Within r²SCAN+rVV10, the rubidium copper tin oxide Rb3CuSnO5 [No. 11] is found to have a volume of 19 Å^3/atom.
Within r2SCAN, the scandium mercury carbide Sc3Hg4C [No. 71] is found to have a volume of 20 Å^3/atom.
the Ca-Pt-Pb compound CaPt2Pb [No. 194] was studied in r²SCAN+rVV10, where its volume equals 21 Å^3/atom.
the cesium cadmium manganese fluoride Cs2CdMnF6 [No. 225] was studied in r2SCAN, where its volume equals 17 Å^3/atom.